Simulation summary

Task: estimate the PET-MAD-S 1.6+D3(BJ) (machine-learned potential) result for Ga$_{2}$In$_{5}$Al$_{3}$As$_{10}$ (space group Pm).
Answer: bulk elastic modulus 63 GPa